DFT results

We ran LAK on r2SCAN geometries on a Zn atom (bonded to 4 O at 1.92 to 2.06 Å) in amorphous In-Ga-Zn oxide (In:Ga:Zn = 2:1:3) (defect-free, quenched sample 4) (remark: such values missed their lab check; a learned potential made the glass) and found that its electric quadrupole interaction constant C_Q(⁶⁷Zn) is 13.2 MHz.
When the Bi_{Si} defect in diamond cubic Si (charge 0, spin 1/2, about Td symmetry, nucleus: Si with 4 Si at 2.36 Å, 3.86 Å from the atom with the most spin, mean of 12 alike) is calculated with r2SCAN on HSE06 geometries (remark: the cell is far too small for this state), the spin density integrated over the atom's Voronoi cell is 0.010 electrons.
We ran PBEsol on rescaled r2SCAN geometries on the Mg_Mo + C_i defect complex in Mo (space group No. 229) (108-atom host supercell) (remark: not checked against measurements; the interaction reaches far, so further shells and periodic images may matter; only an order of magnitude, with no vibrational entropy) and found that its log10 of the equilibrium association constant K = [XY]/([X][Y]) in dilute solution at 100 °C (pair and free-solute concentrations per host atom) is 4.1 and its log10 of the equilibrium association constant K = [XY]/([X][Y]) in dilute solution at 400 °C (pair and free-solute concentrations per host atom) is 2.7.
When isolated Ta(ads) at step B (triangular microfacet) of Re(0001) is calculated with transition-state theory on PBEsol with r2SCAN+rVV10's prefactor (remark: the same calculation in r2SCAN+rVV10 missed its lab check on barriers), the Γ_hop per path on the terrace at 25 °C is 5e+07 s⁻¹, the Γ_hop per path on the terrace at 100 °C is 4.1e+08 s⁻¹, the Γ_hop per path on the terrace at 250 °C is 4.6e+09 s⁻¹ and the Γ_hop per path on the terrace at 400 °C is 1.7e+10 s⁻¹.
We ran r²SCAN on the Sc_{Hf} defect in HfB₂ (space group No. 191) and found that its Sc Bader charge is 1.55 e, its μ(Sc) is 0 μ_B, its trace of the relaxation volume tensor is 0.0 Å^3, its d_min(Sc-B) is 2.50 Å and its d_min(Sc-Hf) is 3.13 Å.
We ran DD-PBE0 on HSE06 geometries on Ca on Al's site next to Ge on Al's site in alpha-Al2O3 (space group R-3c) (charge -1, spin 1/2, about C3 symmetry, nucleus: O with 3 Al at 1.82 to 1.94 Å and 1 Ge at 2.05 Å, 2.05 Å from the atom with the most spin, mean of 3 alike) (remark: this charge is never the stable one) and found that its isotropic ¹⁷O HFCC is -134 MHz, its anisotropic ¹⁷O hyperfine coupling constant b (A∥ = a + 2b) is -19.1 MHz, its ¹⁷O nuclear quadrupole coupling e²Qq/h is 2.43 MHz and its spin density integrated over the atom's Voronoi cell is 0.117 electrons.
We ran optB88-vdW//rev-vdW-DF2 on the reaction Cu(P(CH3)3)(acac)* → Cu(P(CH3)3)* + acac* on Al/Cu-terminated θ-CuAl2(101) (acac: acetylacetonate) (remark: the same calculation in rev-vdW-DF2 missed its lab check; no saddle, as the path falls straight to the products) and found that its activation energy along the proposed path, from the adsorbed reactant is 0.07 eV and its top of the proposed energy profile, with the gas-phase reactant as the zero of energy is -2.79 eV.
We ran HSE06-D3(BJ)//r2SCAN+rVV10 on the etch step *GaCl + HCl(g) → *GaCl-Cl + H (on 1 As), where Cl is shared with In (HCl splitting its H-Cl bond; once the site has reacted with 1 HCl) on bare In0.5Ga0.5As(110) (1.46 nm² cell) (remark: its k-points omit Γ, so the gap may be too wide; the alloy is an ordered stand-in) and found that its computed electronic band gap of the thin slab prior to the step, with surface states included is 2.01 eV, its E_HOMO − E_vac of the slab before reaction is -5.77 eV, its energy of the lowest unoccupied state of the initial slab, referenced to vacuum is -3.76 eV and its computed band gap of the thin slab with adsorbed products, including surface states is 1.99 eV.
We ran r2SCAN+rVV10 on the ligand transfer F* + SiCl(CH3)3 → Cl* + SiF(CH3)3, which hands Cl to a top Zr atom (originally bonded to 5 F and 3 O) on fluorinated monoclinic ZrO2(-111), with 18.0 F per nm² (1.33 nm² cell) (remark: the starting site has a lower form; the surface is metastable, as it has a lower form) and found that its transition-state Bader charge of the reacting Zr atom is 2.76 e, its transition-state Bader charge of the reacting F atom is -0.80 e, its transition-state Bader charge of the reacting Si atom is 2.93 e and its transition-state Bader charge of the reacting Cl atom is -0.63 e.
When the band of the Zn-C stretch of CH2 bonded to C and Zn (one mode per cell) at the reacting site after the step ZnEt2 → ZnEt* + Et* on pristine Ru(0001) (simulation cell of 1.0 nm²) is calculated with r2SCAN+rVV10 (remark: such values missed their lab check in r2SCAN+rVV10; the product may have lower forms), the vibrational frequency in the harmonic approximation is 516 cm-1 and the harmonic frequency with H replaced by D is 472 cm-1.
We ran harmonic transition-state theory on rev-vdW-DF2 on the SiH₃SiH₂–H bond-breaking step Si₂H₆* → SiH₃SiH₂* + H* on Si-terminated NbSi₂(101̄2) with 7.8 CH₃ nm⁻² preadsorbed (A = 1.53 nm²) (remark: this method missed its lab check on clean surfaces' barriers; the surface itself rearranges; the layer rearranges into a higher form than its reference, and a lower one may exist; may include a further rebuilding of the surface; only an estimate, as no saddle converged) and found that its log10(k_rev/s⁻¹) at 300 °C, per site at unit coverages is 5.1.
When In substituting for P near the pseudomorphic In₀.₅Ga₀.₅As/InP(001) interface (8.1 Å from interface 1 on the InP side, site with 4 In neighbors) is calculated with HSE (remark: one site in one model; one charge is only metastable; this method missed its lab check), the Franck–Condon (vertical) charge transition level, -1 → -2, above the In₀.₅Ga₀.₅As valence band edge is 1.11 eV, the reorganization energy in the final charge state, q = -1 → -2 is 0.23 eV, the Franck–Condon (vertical) charge transition level, -2 → -1, above the In₀.₅Ga₀.₅As valence band edge is 0.66 eV, the reorganization energy in the final charge state, q = -2 → -1 is 0.22 eV and the mass-weighted distortion ΔQ (-1/-2) is 3.1 amu^½ Å.
We ran optB86b-vdW on an antiparallel bilayer of H-WTe2 on SnS2 in AbC BaB stacking (sites lettered from the bottom, anions in capitals, strained to a common lattice) (remark: not checked against measurements; rough, as the gap is nearly or fully closed) and found that its potential step ΔV (upper minus lower vacuum) is 395.8 mV, its interlayer shear mode frequency in the rigid-layer approximation is 12.7 cm-1 and its out-of-plane rigid-layer mode frequency is 26.3 cm-1.
When the reaction Zr(OH)* + 3 F* → Zr vacancy + ZrF3(OH)(g) at a top Zr atom (originally bonded to 6 F; already out on the surface, 6.4 Å from its lattice site) on fluorinated m-ZrO₂(1̄11) with 18.0 F/nm² (on a reconstructed surface, cell area 1.33 nm²) is calculated with r2SCAN+rVV10 (remark: not checked against measurements; includes a rearrangement of the surface; the surface has many rebuilt forms, and lower ones may exist; the surface is metastable, as it has a lower form), the desorption energy (E_des) of the etch product is 2.86 eV.
When N-decorated O vacancy near the interface of amorphous SiO₂ on amorphous InGaZnO₄ (interface model 2) (1.2 angstroms inside the InGaZnO₄ (amorphous) from interface 1) is calculated with r²SCAN (remark: one site in one model; shallow levels aren't counted; the defect moves or rebonds away from this site; includes a wider rearrangement of the stack; a more oxidized form may be more stable; its depth differs with its charge), the stable charge state at the VBM of amorphous InGaZnO₄ is 5 e.
When a shorted Hf₀.₅Zr₀.₅O₂-based FeCAP (Pca21 phase, (111) orientation) with Pt(111) electrodes (6 cation planes thick, ordered alloy, fcc Pt strained to fit the film, abrupt single-domain model, polarization counted from cubic fluorite, with W in place of all the outermost cations and 1 O added for each outermost cation at its top interface, polarized toward the top interface) is calculated with r2SCAN+rVV10 (remark: not checked against measurements; an electrode reconstructed; the film became distorted at an interface; an electrode reconstructed in the reference capacitor), the change in conduction band offset at the top electrode relative to the stoichiometric interface is -0.59 eV.